Simulation summary

Q: What does HSE06 give for Zn5MgTe6 (P3m1, #156)?
A: The CBM effective mass is 0.13 mₑ.

Q: What does LDA give for GaCsSe2 (C2/c, #15)?
A: The CBM effective mass is 0.25 mₑ.

Task: estimate the rSCAN result for ordered Mg0.5Zn0.5TeO4 (P2, #3) (with the lattice vectors of MgZnW2O8).
Answer: CBM effective mass 0.32 mₑ

Task: estimate the rev-vdW-DF2 result for BaP2O4H4 (Ccce) (-1% uniaxial strain along [001]).
Answer: CBM effective mass 0.74 mₑ

Q: What does mBJ give for Pb5Zn3S8 (Pm, #6)?
A: The CBM effective mass is 0.54 mₑ.

Task: estimate the r2SCAN+D3(BJ) result for Mo2W2S7Te (P3m1).
Answer: CBM effective mass 0.42 mₑ

Task: estimate the PBEsol+D3 result for C7H5Br2NO2 (P-1, #2) (2 GPa) (remark: doubtful).
Answer: CBM effective mass 5.49 mₑ

Task: estimate the r2SCAN result for ferroelectric orthorhombic ZrO2 (-3% biaxial strain parallel to (010)).
Answer: CBM effective mass 1.63 mₑ

Task: estimate the PBEsol result for Ta2Mg2O7 (C2/m, #12).
Answer: CBM effective mass 1.71 mₑ

Task: estimate the HSE06 result for SrB2PtO6 (R-3, #148) (-2.4% biaxial strain parallel to (0001)).
Answer: CBM effective mass 1.83 mₑ

Q: What does optPBE-vdW give for PCl5 (P21/c)?
A: The CBM effective mass is 1.08 mₑ.

Q: What does r2SCAN+D3(BJ) give for C16H4Cl4N4 (P-1, #2) (1.5 GPa)?
A: The CBM effective mass is 1.77 mₑ.

Q: What does r2SCAN+D3(BJ) give for C6H6N2O2Te (P-1, #2) (1 GPa)?
A: The CBM effective mass is 2.03 mₑ.

Q: What does LDA give for CaIn2SnO6 (R-3)?
A: The CBM effective mass is 0.31 mₑ.

Q: What does SOGGA give for NaKRbP (P63mc, #186)?
A: The CBM effective mass is 0.12 mₑ.

Task: estimate the r2SCAN+rVV10 result for C12H12N2S2 (P-1, #2) (3 GPa).
Answer: CBM effective mass 1.01 mₑ

Task: estimate the HSE06 result for CsCN (Pmmn).
Answer: CBM effective mass 0.92 mₑ

Task: estimate the TASK result for SnHfO4 (Pm, #6) (remark: doubtful: the cells may differ in a second way, such as a distortion that only some of them made, so their differences needn't come from the stated change).
Answer: CBM effective mass 0.37 mₑ

Q: What does HSE06 give for ordered ZnS0.5Se0.25Te0.25 (Pm, #6) (-1.6% biaxial strain parallel to (001))?
A: The CBM effective mass is 0.19 mₑ.

Task: estimate the r2SCAN+rVV10 result for Pb3O4 (Pbam) (+1% biaxial strain in the (001) plane).
Answer: CBM effective mass 0.53 mₑ

Q: What does r2SCAN give for LuLaMgO4 (Aem2, #39) (2 GPa)?
A: The CBM effective mass is 1.21 mₑ.

Task: estimate the PBEsol result for pyrochlore Sc2Si2O7 (Fd-3m, #227).
Answer: CBM effective mass 1.71 mₑ

Q: What does HSE06 give for ilmenite-type ZnSiO3 (R-3, #148) (+1% biaxial strain parallel to (10-10))?
A: The CBM effective mass is 0.36 mₑ.

Q: What does PBEsol give for ordered Mg0.2Zn0.8Se0.8Te0.2 (Imm2, #44) ((001) plane strained biaxially by -3.6%, remaining dimensions unchanged)?
A: The CBM effective mass is 0.12 mₑ.